Simulation summary

[transition-state theory on optB88-vdW//r2SCAN+rVV10] pristine Cu(111), reaction [C6H6N]* + Si(NCO)4 → NCO* + [C6H6N]Si(NCO)3 at a full inhibitor layer of aniline (bound by aniline → C6H6N* + ½ H2; 5.4 per nm²), 1.48 nm² cell, gas at 10 Pa (remark: not checked against measurements; a higher saddle may lie on the way; a surface atom is drawn up, over an unknown barrier; an unconfirmed saddle; with estimated vibrations): Arrhenius parameter E_a for the rate constant from the adsorbed state at 250 °C = 1.78 eV, log10 of the rate constant from the adsorbed state in s⁻¹ at 250 °C = -5.4, log10 of the reverse rate constant in s⁻¹ at 250 °C = 3.6, log10 of the probability of reaction per gas-surface collision at 250 °C = -18.7
[transition-state theory on r2SCAN+rVV10] a-SiO2 with a surface OH coverage of 4.1 per nm², reaction [C8H17O3P]H* + Ru(EtCp)2 → [C8H17O3P]Ru(EtCp)* + EtCpH (Ru(EtCp)2 = bis(ethylcyclopentadienyl)ruthenium) at a full inhibitor layer of octylphosphonic acid (bound by OctPO3H2 + OH* → PC8H18O3* + H2O; 4.1 per nm²), 1.45 nm² cell, gas at 10 Pa (remark: not checked against measurements; from a constrained structure, not a true saddle; one patch of a glass that a learned potential made; the slab has a lower form; with estimated vibrations): Arrhenius parameter E_a for the rate constant from the adsorbed state at 250 °C = 5.65 eV, log10 of the prefactor of the reaction from the adsorbed state in s⁻¹ at 250 °C = 11.1, log10 of the rate constant from the adsorbed state in s⁻¹ at 250 °C = -43.3, log10 of the probability of reaction per gas-surface collision at 250 °C = -56.6